First-principles data

clean ruthenium (0001) surface, ordered monolayer of the alkyne C6H10 (R-C≡CH → RCC* + ½ H2, R = butyl) by rev-vdW-DF2 (remark: not checked against measurements; a small difference, which magnifies errors) → differential reaction energy per molecule from 3.97 to 4.54 molecules/nm² (negative = favorable) -2.2 eV, differential reaction energy per molecule from 4.54 to 5.29 molecules/nm² (negative = favorable) -2.7 eV
pristine W(110), inhibitor layer of trimethoxy(phenyl)silane (bound by SiPh(OMe)3 → SiC9H13O3* + ½ H2), in-plane cell area 1.48 nm² by optB88-vdW//r2SCAN+rVV10 (remark: r2SCAN+rVV10 missed its lab check on layers' densities and losses; a molecule has in effect broken) → incremental reaction energy per molecule from 0.7 to 1.3 molecules per nm² -2.17 eV, incremental reaction energy per molecule from 1.3 to 2 molecules per nm² -1.06 eV
amorphous Al2O3 with 7.2 OH per nm², inhibitor layer of pinacolborane (bound by HBpin + H* → BC6H12O2* + H2), 1.11 nm² cell by rev-vdW-DF2//r2SCAN+rVV10 (remark: r2SCAN+rVV10 missed its lab check on layers' densities and losses; one patch of a glass that a learned potential made; the slab has a lower form) → incremental reaction energy per molecule from 0 to 0.9 molecules per nm² -1.62 eV, incremental reaction energy per molecule from 0.9 to 1.8 molecules per nm² -1.69 eV, incremental reaction energy per molecule from 1.8 to 2.7 molecules per nm² -1.38 eV, incremental reaction energy per molecule from 2.7 to 3.6 molecules per nm² -0.49 eV
pristine Cu(111), inhibitor layer of p-toluidine (bound by toluidine → C7H8N* + ½ H2), in-plane cell area 1.48 nm² by optB88-vdW//r2SCAN+rVV10 (remark: r2SCAN+rVV10 missed its lab check on layers' densities and losses) → incremental reaction energy per molecule from 0 to 0.7 molecules per nm² -0.28 eV, incremental reaction energy per molecule from 0.7 to 1.3 molecules per nm² -0.32 eV, incremental reaction energy per molecule from 1.3 to 2 molecules per nm² -0.39 eV, incremental reaction energy per molecule from 2 to 2.7 molecules per nm² -0.52 eV, incremental reaction energy per molecule from 2.7 to 3.4 molecules per nm² -0.59 eV, incremental reaction energy per molecule from 3.4 to 4 molecules per nm² -0.53 eV
OH-terminated amorphous SiO2 (4.1 OH nm⁻²), inhibitor layer of butyltrihydroxysilane (bound by Si(nBu)(OH)3 + H* → SiC4H11O2* + H2O), in-plane cell area 1.45 nm² by rev-vdW-DF2//r2SCAN+rVV10 (remark: r2SCAN+rVV10 missed its lab check on layers' densities and losses; one patch of a glass that a learned potential made; the slab has a lower form) → incremental reaction energy per molecule from 0 to 0.7 molecules per nm² -0.99 eV, incremental reaction energy per molecule from 0.7 to 1.4 molecules per nm² -0.66 eV, incremental reaction energy per molecule from 1.4 to 2.1 molecules per nm² -0.71 eV, incremental reaction energy per molecule from 2.1 to 2.8 molecules per nm² -0.68 eV, incremental reaction energy per molecule from 2.8 to 3.4 molecules per nm² -0.32 eV
clean monoclinic HfO2(-111), ordered monolayer of the carboxylic acid C5H10O2 (R-COOH → RCOO* + H*, R = butyl, H* on a surface anion) by rev-vdW-DF2 (remark: not checked against measurements; a small difference, which magnifies errors) → differential reaction energy per molecule from 2.29 to 4.58 molecules/nm² (negative = favorable) -1.7 eV
pristine Mo(110), inhibitor layer of CF3COOH (bound by CF3COOH → C2OF3* + O* + ½ H2), in-plane cell area 1.54 nm² by r2SCAN+rVV10 (remark: this method missed its lab check on layers' densities and losses; the first product reacted further) → incremental reaction energy per molecule from 0 to 0.7 molecules per nm² -4.38 eV, incremental reaction energy per molecule from 0.7 to 1.3 molecules per nm² -4.52 eV, incremental reaction energy per molecule from 1.3 to 2 molecules per nm² -4.25 eV, incremental reaction energy per molecule from 2 to 2.6 molecules per nm² -3.49 eV, incremental reaction energy per molecule from 2.6 to 3.3 molecules per nm² -3.81 eV, incremental reaction energy per molecule from 3.3 to 3.9 molecules per nm² -2.77 eV